Computed values

| compound | symmetry | system | theory | remark | density of states within about 0.4 eV of the Fermi energy [states/eV per atom] |
|---|---|---|---|---|---|
| Hf<sub>2</sub>CN | R-3m | point defect Ti<sub>Hf</sub>, x_Ti = 12.5% | rSCAN | - | 0.231 |
| NbTi<sub>3</sub>Si<sub>4</sub> | Pmmm | point defect Si<sub>Nb</sub>[0], 32 atoms per supercell | LDA | - | 0.576 |
| NbW<sub>2</sub>MoSe<sub>8</sub> | Pmm2 | point defect Nb<sub>i</sub>[0], 24 atoms per supercell | PBE+D3(BJ) | doubtful | 0.426 |
| FeB-type TiSi | Pnma | neutral B interstitial, 32-atom cell | r2SCAN | - | 0.388 |
| HfPtSe<sub>3</sub>Te | - | free-standing 2D crystal | revPBE | doubtful | 0.174 |
| Au<sub>2</sub>CuSn<sub>3</sub> | R-3c | - | PBEsol | - | 0.351 |
| LaPt5 | P6/mmm | Cu substituting for Pt (6-fold site), 10% Cu | PBEsol | - | 0.679 |
| IrMoO<sub>5</sub> | Amm2 | +1.2% biaxial strain in the (001) plane, indexed on the ordered cell | PBE | - | 0.316 |
| rock-salt indium nitride | - | point defect S<sub>N</sub>, substituted fraction x = 1/16 | TPSS | - | 0.055 |
| HfZr<sub>4</sub>C<sub>2</sub>N<sub>3</sub> | C2/m | point defect Hf<sub>i</sub>[0], 30 atoms per supercell | PBE | - | 0.294 |
| BaCaNb<sub>2</sub>O<sub>6</sub> | P4/mmm | - | MS2 | - | 0.245 |
| PtSeTe | P-3m1 | - | SCAN | - | 0.338 |
| Hf<sub>2</sub>Zr<sub>2</sub>CN<sub>3</sub> | R-3m | point defect V<sub>C</sub>[0], 32 atoms per supercell | PBEsol | - | 0.286 |
| IrO2 | Pa-3 | Ga substituting for Ir, 1 in 8 | PBEsol | - | 0.571 |
| B1 zirconium nitride | - | point defect Hf<sub>Zr</sub>, substituted fraction x = 1/16 | PBEsol | - | 0.309 |
| LiMg<sub>2</sub>Pt | Fm-3m | point defect V<sub>Mg</sub>[0], 32 atoms per supercell | optB88-vdW | - | 0.338 |